Computed values

formula  symmetry  system  method  remark  a_iso(²⁷Al) [MHz]  axial part b of the aluminum-27 hyperfine interaction (A∥ = A_iso + 2b) [MHz]
alpha-aluminum oxide  R-3c  Ga(Al)–O(i) center, charge +1, spin 1/2, about C1 symmetry, nucleus: Al with 6 O at 1.80 to 2.03 Å, 2.77 Å from the atom with the most spin  DD-PBE0 on HSE06 geometries  the isotropic part lacks core polarization  1.10  1.30
wurtzite AlN  P63mc  C on N's site next to Zr on Al's site, charge +1, spin 1/2, about C3v symmetry, nucleus: Al with 4 N at 1.89 to 1.90 Å, 2.87 Å from the atom with the most spin  HSE06 hybrid DFT  the isotropic part lacks core polarization  6.29  0.34